Simulation summary

Formula & Case & Method & Remark & Decadic logarithm of the Eyring–Polanyi rate per bond in s⁻¹ at 80 °C with etchant at 1 mol dm⁻³ \\
\hline
OH⁻ attack on the Si-Si bond of SiF$_{3}$-SiH$_{2}$BH$_{3}$⁻ in water (cluster model of B-doped silicon) & 3 further explicit waters, etchant at 1 mol/L, associative path & LC-ωPBE-D3(BJ)/SMD//B3LYP-D4 & this method missed its lab check; the change with temperature is unreliable; continuum solvation is poor at so high a charge & -7.8 \\